Task: estimate the GAM result for SnPb2CGe2 (space group I-4m2).
Answer: density of electronic states g(E) within roughly 0.2 eV on either side of the Fermi level 0.366 states/eV per atom

Task: estimate the r2SCAN result for MnCoNiAl (space group F-43m).
Answer: density of electronic states g(E) within roughly 0.2 eV on either side of the Fermi level 0.203 states/eV per atom, average Fermi velocity 8.013 10⁵ m/s, spin polarization near EF 96.17 % and maximum local spin moment 3.423 μB

Task: estimate the mBEEF result for La2PtSe (space group P4/mmm).
Answer: density of electronic states g(E) within roughly 0.2 eV on either side of the Fermi level 0.944 states/eV per atom and average Fermi velocity 4.183 10⁵ m/s

Task: estimate the r2SCAN result for TiNi2 (space group Fd-3m) (-0.8% [001] uniaxial strain).
Answer: density of electronic states g(E) within roughly 0.2 eV on either side of the Fermi level 1.168 states/eV per atom, E_strain 0.552 meV/atom and longitudinal stress in uniaxial tension (+) or compression (−) -1.813 GPa